pristine W(110), Cl atom (bonded to 3 W of the surface; one of 2 alike) of the adsorbed product of the step WCl4* → WCl3* + Cl* (earlier: WCl5 dissociates at its bond to Cl), areal coverage of 0.88 per square nanometer | PBEsol ΔSCF on r2SCAN+rVV10 geometries (remark: its lab check passed, but had no case like this; the product may have lower forms) | Cl 2p3/2 core-level binding energy relative to EF (calibrated against one experimental peak) 199.66 eV
Pd in place of one Ti atom 4.5 Å below the Ti(0001) surface | rev-vdW-DF2 (remark: magnetic, but relaxed without spin) | height h of Pd above the top atoms of the bare surface -4.51 angstrom | Pd displacement from the ideal lattice site 0.02 angstrom | distance between Pd and the closest Ti atom 2.82 angstrom | Bader charge of the palladium atom -1.83 e | max. host atom displacement 0.09 angstrom
pristine Cu(100), ordered monolayer of the carboxylic acid C7HF5O2 (R-COOH → RCOO* + ½ H2, R = pentafluorophenyl), 2.63 × 10¹⁴ molecules/cm², 1 per cell | rev-vdW-DF2 (remark: this kind of calculation missed its lab check; such changes were mostly too negative) | coating-induced work function change 0.06 eV
β-Si3N4, substitutional strontium on the silicon site, q = -2, Sr relaxed off-site to a vacancy–interstitial-like geometry, no electron–phonon scattering, defect density 1e20 cm⁻³, isotropic average | r2SCAN + T-matrix and Boltzmann transport (remark: this method missed its lab check on dopants that give free carriers; the defect's scattering is probably a little low; this method makes the pure crystal's conductivity far too high) | κ_lat at 300 K with boundary scattering (L = 20 nm) 15.0 W/m·K | κ_lat at 300 K with boundary scattering (L = 100 nm) 26.0 W/m·K | κ_lat at 300 K with boundary scattering (L = 1000 nm) 39.9 W/m·K
wurtzite GaN (space group P63mc), Mo on Ga's site, charge +2, spin 1/2, about Cs symmetry, nucleus: Ga with 4 N at 1.92 to 2.03 Å, 3.27 Å from the atom with the most spin | HSE | CQ(⁶⁹Ga) 31.7 MHz | ηQ 0.01 | spin density integrated over the atom's Voronoi cell 0.002 electrons
α-Al2O3 (space group R-3c), substitutional hydrogen on the oxygen site, charge state -2, 1 unpaired electron, off-center H, resembling a vacancy-interstitial pair, phonon-carrier scattering neglected, defect concentration 1×10²⁰ cm⁻³, directionally averaged | PBEsol (partly with r2SCAN force constants) + T-matrix and Boltzmann transport (remark: the same calculation in r2SCAN missed its lab check on dopants that give free carriers; the defect's scattering is probably a little low; leaves out scattering by the defect's spin or reorientation) | decrease in the lattice contribution to the thermal conductivity at 300 K 37 % | thermal resistivity increment ΔW (300 K) 16 m K/kW
amorphous oxide with a metal composition of In:Ga:Zn = 4:1:1, In atom (bonded to 5 O; 3.15 Å from the defect) at an O vacancy holding one H (charge +1; as H on metal; the missing O was bonded to 3 In; nearest metals In at 2.1 Å, In at 2.3 Å, In at 2.5 Å, In at 3.1 Å and In at 3.2 Å) | HSE06 on r2SCAN geometries (remark: such values missed their lab check, which had only other elements; a learned potential made the glass; the sign means little, as η is near 1) | indium-115 quadrupolar coupling C_Q -301 MHz
perovskite (SrZrO3)_8 cell with 1 O missing and Na occupying 2 of the Sr positions, most stable of the arrangements considered, mechanically free, symmetry Pm | r2SCAN+rVV10 (remark: not checked against measurements) | maximum oxygen offset with respect to its site in the ideal structure 0.69 angstrom
a regular Al-O bond near the interface of Al2O3 on 4H-SiC(0001), 1.3 Å into the amorphous Al2O3 from interface 1, the Si face, (0001), of 4H-SiC against Al2O3, total charge 0, reaction: among the atoms of Al-O + HF, a step that breaks O-H and forms O-H | r²SCAN (remark: one path at one site in one model; a more direct path may be much lower; only H's modes are counted; not checked against measurements) | ZPE(TS) − ZPE(initial state), H isotope -0.088 eV | ZPE correction to Ea,fwd with D in place of H -0.062 eV | zero-point correction to the reverse barrier with hydrogen -0.087 eV | zero-point vibrational energy correction to the reverse activation barrier, deuterium isotope -0.061 eV | ΔE_ZPE (reaction, H) -0.002 eV | ZPE correction to the reaction energy (D) -0.001 eV
a-InGaZnO4 with 6.9 surface OH sites per nm², band of the symmetric Mo-O stretch of O bonded to Mo (one mode per cell) at the reacting site before the step O-H* + O-MoO2Cl* → (O)2MoO2* + HCl (earlier: MoO2Cl2 binds at O-H and loses Cl as HCl), computational cell 1.2 nm² in area | GGA-PBEsol (remark: not checked against measurements; one small patch, and a learned potential made the glass; rough, from few k-points) | in-plane infrared intensity Ix + Iy per cell 27 km/mol
4H-SiC (P63mc) with a substitutional Mn concentration of 1.3×10²¹/cm³ (2.78% of Si lattice sites), charge-neutral periodic doping, quasicubic site bonded to 4 carbon atoms, cell fixed to the undoped r2SCAN lattice, dopant site symmetry 3m, no spin-orbit interaction | TASK on r2SCAN geometries (remark: not checked against measurements; another form is close in energy, and other methods may prefer it) | calculated band-centre energy of the second-lowest majority-spin gap-state band, referenced to the VBM 1.48 eV | calculated E_min − E_VBM of the second-lowest majority-spin impurity band in the gap 1.15 eV | calculated upper edge of the second-lowest majority-channel impurity band within the gap, above the valence-band edge 1.64 eV | band filling of the second-lowest majority-channel impurity band inside the gap 7 % | share on Mn of the second-lowest majority-spin impurity band in the gap 44 % | site-projected weight on the neighbors of Mn (second in-gap impurity band from the bottom, majority spin) 29 %
fluorinated monoclinic HfO2(-111), with 18.3 F per nm², one impact of a neutral 25 eV Cl atom, incident along the normal, aimed at a point 0.1 Å from the highest Hf atom, on a line that passes 0.54 Å from F 1.8 Å above the top and 0.10 Å from Hf at the top, slab at 0 K, depths below the host's highest atom, negative above it | r2SCAN molecular dynamics (remark: one trajectory, not a mean) | projectile depth in the 0.8 fs snapshot -4.94 angstrom | projectile depth in the 6.2 fs snapshot -4.31 angstrom | projectile depth in the 11.6 fs snapshot -3.68 angstrom | projectile depth in the 17.3 fs snapshot -3.06 angstrom | projectile depth in the 21.1 fs snapshot -2.71 angstrom | projectile depth in the 25.4 fs snapshot -2.41 angstrom